ordered Ti₀.₇₅Zr₀.₂₅O₂ [Amm2] by SevenNet-l3i5 (machine-learned potential) => volume per atom 13.1 Å³/atom